With r2SCAN+rVV10, we obtain for Y5C2Te3 (#194) (remark: the crystal is unstable) an exothermicity of the reaction with Mg(s) of 0.07 eV per Mg atom.
Calculations on cubic ScPd3(110) on cubic GaN(110) with r2SCAN+rVV10 yield a closest atomic contact across the interface of 2.14 Å and an interface dipole potential step ΔV of -0.532 eV.
Calculations on Fm-3m NaBr(100) on I-42d AgGaS2(101) with r2SCAN+rVV10 with HSE06 band edges yield a valence-band edge of the film above that of the substrate of -1.15 eV and a conduction-band edge of the film above that of the substrate of 1.91 eV.
Calculations on β-Al0.5In0.25Ga1.25O3/β-In0.25Al0.75GaO3 (substrate: β-Al0.5In0.25Ga1.25O3(010)) with a dielectric-dependent hybrid+SOC (remark: this method failed a lab check: barrier for holes) yield a valence-band edge of the first layer above that of the second layer of 0.0846 eV.
Calculations on In0.875Ga0.125As/In0.4375Al0.5625As0.875Sb0.125 on GaSb(001) with HSE06+SOC yield a conduction-band edge of the second layer above that of the first layer of 0.675 eV, a valence-band edge of the first layer above that of the second layer of 0.0448 eV, a calculated Eg(first layer) of 0.218 eV and a calculated Eg(second layer) of 0.938 eV.
Calculations on tetragonal CuGaS2(110) on cubic LiCl(100) with r2SCAN+rVV10 yield a work per unit area to separate the interface into two free surfaces of 0.315 J m-2, a closest atomic contact across the interface of 2.39 Å and an interface dipole potential step ΔV of 0.879 eV.
Calculations on cubic LuMg(100) on cubic CaS(100) with r2SCAN+rVV10 yield a closest atomic contact across the interface of 2.72 Å and an interface dipole potential step ΔV of 0.979 eV.
Calculations on Fm-3m Cu(111) on P-3m1 MgI2(0001) with r2SCAN+rVV10 (remark: this method failed a lab check: work of separation) yield a work per unit area to separate the interface into two free surfaces of 0.364 J m-2.
With r2SCAN with HSE06 band edges, we obtain for a Pt3Re/a-SiO2 gate stack (remark: a learned potential made the glass; doubtful) a p-type barrier height of 4.26 eV.
With HSE06+SOC, we obtain for InAs0.75Sb0.25/In0.125Al0.875Sb on In0.125Al0.875Sb(001) (remark: a layer has next to no gap) a conduction-band edge of the second layer above that of the first layer of 1.44 eV, a valence-band edge of the first layer above that of the second layer of 0.00775 eV, a calculated Eg(first layer) of 0.0360 eV and a calculated Eg(second layer) of 1.49 eV.
Calculations on cubic LiBr(100) on cubic GaSb(100) with r2SCAN+rVV10 yield a work per unit area to separate the interface into two free surfaces of 0.206 J m-2, a closest atomic contact across the interface of 3.16 Å and an interface dipole potential step ΔV of -0.499 eV.
With r²SCAN, we obtain for the V-Re-Co compound V2ReCo (#131) a rigidity modulus of 127 GPa and a Young's modulus E of 326 GPa.
With r2SCAN+rVV10 with HSE06 band edges, we obtain for a film of bcc Cs(110) on cubic ZnS(110) (remark: this method failed a lab check: a barrier's change between two metals on one substrate) an n-type barrier height of 0.543 eV and a p-type barrier height of 2.86 eV.
With r2SCAN+rVV10, we obtain for fcc Ag(110) on triclinic In4Sn3O12(001) (remark: this method failed a lab check: work of separation) a work per unit area to separate the interface into two free surfaces of 1.23 J m-2.
Calculations on Ru2DySiC (#63) with r²SCAN yield a ρ of 9.03 g/cm³, a decomposition energy (negative if stable) of -76 meV/atom and a density of states at the Fermi energy of 0.45 per eV per atom.
Calculations on L21 Co2FeAl(110) on orthorhombic Sr2Ta2O7(010) with r2SCAN+rVV10 (remark: this method failed a lab check: work of separation) yield a work per unit area to separate the interface into two free surfaces of 0.769 J m-2.
Calculations on the (10-11) WC-type ZrTe surface with r²SCAN yield a surface energy γ of 1.10 J m-2.
With r2SCAN+rVV10, we obtain for tetragonal MnIr(112) on rhombohedral LaAlO3(11-20) a closest atomic contact across the interface of 1.83 Å and an interface dipole potential step ΔV of 0.0465 eV.
Calculations on fcc Cu(100) on rhombohedral CaSnF6(11-20) with r2SCAN+rVV10 yield a closest atomic contact across the interface of 2.08 Å and an interface dipole potential step ΔV of 0.809 eV.
With r2SCAN+rVV10 with HSE06 band edges, we obtain for orthorhombic LaYO3(100) covered by anti-bixbyite Mg3P2(110) a valence-band edge of the film above that of the substrate of 1.93 eV and a conduction-band edge of the film above that of the substrate of -2.19 eV.
Calculations on the cesium magnesium niobium oxide CsMgNbO4 (#216) with r²SCAN yield a ρ of 3.20 g/cm³, a decomposition energy (negative if stable) of 52 meV/atom and a cohesion energy of 5.63 eV per atom.
Calculations on R-3m YOF(0001) on F-43m BAs(110) with r2SCAN+rVV10 with HSE06 band edges yield a valence-band edge of the film above that of the substrate of -3.61 eV and a conduction-band edge of the film above that of the substrate of 1.30 eV.
Calculations on C2/m MgMoO4(110) on P63/mmc InSe(0001) with r2SCAN+rVV10 with HSE06 band edges yield a valence-band edge of the film above that of the substrate of -2.18 eV and a conduction-band edge of the film above that of the substrate of 1.82 eV.
Calculations on cubic GaSb(110) on cubic Mg2Ge(110) with r2SCAN+rVV10 yield a work per unit area to separate the interface into two free surfaces of 1.40 J m-2, a closest atomic contact across the interface of 2.54 Å and an interface dipole potential step ΔV of 0.581 eV.
With r2SCAN+rVV10 with HSE06 band edges, we obtain for Fm-3m Li2S(111) on R-3m TlBiS2(0001) a valence-band edge of the film above that of the substrate of -1.58 eV and a conduction-band edge of the film above that of the substrate of 2.35 eV.
With r2SCAN+rVV10 with HSE06 band edges, we obtain for rhombohedral RbYS2(11-20) covered by tetragonal BiOCl(001) a valence-band edge of the film above that of the substrate of -2.57 eV and a conduction-band edge of the film above that of the substrate of -2.43 eV.
Calculations on D022 Al3Zr (temperature: 1200) with PET-MAD yield a CTE anisotropy Δα (max − min over a, b and c) between 300 K and 1200 K, from MD using a universal MLIP of 3.7 10⁻⁶/K.
Calculations on the Rh(001)–KBr(110) (rock salt type) interface with r2SCAN+rVV10 (remark: this method failed a lab check: a work of adhesion's change between two substrates) yield a reversible work per unit area to separate the interface into two free surfaces of 0.720 J m-2, a Wad (capped at 2γ_metal) of 0.715 J m-2 and a contact angle (CA) of 140 degrees.
Calculations on I-43m Li3NbO4(100) on C2/c Li3TaO4(001) with r2SCAN+rVV10 with HSE06 band edges yield a valence-band edge of the film above that of the substrate of -0.115 eV and a conduction-band edge of the film above that of the substrate of -0.789 eV.
With r2SCAN+rVV10 with HSE06 band edges, we obtain for Pnma ScAlO3(001) on Pnma GdAlO3(100) (remark: 4f levels left out) a valence-band edge of the film above that of the substrate of 0.573 eV and a conduction-band edge of the film above that of the substrate of 0.272 eV.
With r2SCAN+rVV10, we obtain for cubic BaO(100) on rhombohedral RbLaO2(10-14) a work per unit area to separate the interface into two free surfaces of 1.07 J m-2, a closest atomic contact across the interface of 2.52 Å and an interface dipole potential step ΔV of -0.0340 eV.
Calculations on Fm-3m SrSe(100) on P42/mmc PtS(101) with r2SCAN+rVV10 with HSE06 band edges yield a valence-band edge of the film above that of the substrate of -0.768 eV and a conduction-band edge of the film above that of the substrate of 0.605 eV.